Simulation summary

formula	symmetry	system	functional	result
monoclinic beryllium zinc selenide (BeZnSe₂)	Cm	+1.6% uniaxial strain along [010], other dimensions held	hybrid DFT (HSE06)	⟨dNN⟩ 2.298 Å; min. Be–1NN distance 2.224 Å; longest Be–neighbour distance in the first coordination sphere 2.303 Å
Sn2Pb2HgS5	Cm	on the lattice of Sn2Pb2HgSe5	DFT (PBEsol)	⟨dNN⟩ 2.721 Å; average of the 6 shortest interatomic distances from the S site 3.016 Å
tetragonal iridium silicide (Ir₃Si)	I4/mcm	+4.5% biaxial strain in the (001) plane, other dimensions held	DFT (r2SCAN)	⟨dNN⟩ 2.516 Å; min. Si–1NN distance 2.439 Å; longest Si–neighbour distance in the first coordination sphere 2.745 Å
hexagonal yttrium nickel germanide (Y₆NiGe₂)	P6̄2m	+2% biaxial strain in the (10-10) plane, other dimensions held	DFT (r2SCAN)	⟨dNN⟩ 3.037 Å; min. Y–1NN distance 2.958 Å; longest Y–neighbour distance in the first coordination sphere 3.552 Å